Computed values

Q: What does PBE give for Mg₂Cd₂Zn₃O₇ in R3m, no. 160 (+2.4% biaxial strain in the (0001) plane, other dimensions held)?
A: The average nearest-neighbor distance ⟨d_NN⟩ is 2.040 Å, the smallest first-neighbour distance of zinc is 1.991 Å and the longest Zn–neighbour distance in the first coordination sphere is 2.081 Å.